Calculations on K2Tl2MnCl6 (C2/m) with HSE yield a theoretical least direct gap of 4.43 eV and a theoretical band gap with spin-orbit coupling of 4.12 eV. Calculations on the scandium tantalum sulfide ScTaS4 (P2/m) with HSE yield a theoretical least direct gap of 0.84 eV, a theoretical band gap with spin-orbit coupling of 0.69 eV and a theoretical least direct gap with spin-orbit coupling of 0.80 eV. Calculations on K6U2Mo4O21 (P-1) with r²SCAN yield a theoretical least direct gap of 2.56 eV and a theoretical band gap with spin-orbit coupling of 2.16 eV. With HSE, we obtain for the cesium strontium osmium oxide CsSr2OsO5 (Immm) a theoretical least direct gap of 2.66 eV. Calculations on K3Ce2AcS6 (C2/m) with HSE yield a theoretical least direct gap of 3.17 eV. Calculations on RbTl2BSe3 (P2_1/m) with HSE yield a theoretical least direct gap of 1.70 eV, a theoretical band gap with spin-orbit coupling of 1.47 eV and a theoretical least direct gap with spin-orbit coupling of 1.47 eV. Calculations on the sodium iron molybdenum oxide Na9FeMo6O24 (R-3) with HSE yield a theoretical least direct gap of 4.30 eV. Calculations on Li3MnSiO4(CO3) (P2_1/m) with HSE yield a theoretical least direct gap of 3.55 eV.